Simulation summary

Q: What does r2SCAN meta-GGA give for Ti<sub>2</sub>Zn<sub>5</sub>Sn (Pbam)?
A: The B<sub>0</sub> is 110 GPa.

Task: estimate the r2SCAN meta-GGA result for LaNiRhIn<sub>2</sub> (P4/nmm).
Answer: B<sub>0</sub> 97 GPa

Q: What does r2SCAN meta-GGA give for YMgGa<sub>3</sub> (Cmcm)?
A: The B<sub>0</sub> is 70 GPa.

Task: estimate the r2SCAN+rVV10 result for C<sub>4</sub>H<sub>12</sub>N<sub>2</sub>O<sub>8</sub>P<sub>2</sub>Zn<sub>2</sub> (P-1).
Answer: B<sub>0</sub> 35 GPa

Task: estimate the r2SCAN meta-GGA result for tetragonal spinel CuRh<sub>2</sub>O<sub>4</sub>.
Answer: B<sub>0</sub> 176 GPa

Task: estimate the r2SCAN meta-GGA result for Zr4PtGa (I422).
Answer: B<sub>0</sub> 128 GPa

Q: What does r2SCAN meta-GGA give for CuAl (I41/amd)?
A: The B<sub>0</sub> is 127 GPa.

Task: estimate the r2SCAN+U result for Cu<sub>2</sub>Mn<sub>3</sub>Sn(PO<sub>4</sub>)<sub>6</sub> (P1).
Answer: B<sub>0</sub> 122 GPa

Task: estimate the r2SCAN meta-GGA result for ordered Ta<sub>0.5</sub>Nb<sub>0.5</sub>V<sub>2</sub> (F-43m).
Answer: B<sub>0</sub> 202 GPa

Q: What does r2SCAN meta-GGA give for KFe2S3 (Cmcm)?
A: The B<sub>0</sub> is 21 GPa.

Q: What does r2SCAN meta-GGA give for MnRh<sub>4</sub>Ir (Cmmm)?
A: The B<sub>0</sub> is 251 GPa.

Q: What does r2SCAN meta-GGA give for VMo4Si3 (I4/mcm)?
A: The B<sub>0</sub> is 250 GPa.

Q: What does r2SCAN meta-GGA give for beta-zinc orthoarsenite?
A: The B<sub>0</sub> is 33 GPa.

Q: What does r2SCAN meta-GGA give for La<sub>3</sub>Ag<sub>4</sub>Al<sub>2</sub> (C2/m)?
A: The B<sub>0</sub> is 62 GPa.

Task: estimate the r2SCAN+U result for FeAu2ScO6 (C2/c).
Answer: B<sub>0</sub> 144 GPa

Q: What does r2SCAN meta-GGA give for CaY<sub>2</sub>CuAu<sub>2</sub>In<sub>3</sub> (Amm2)?
A: The B<sub>0</sub> is 79 GPa.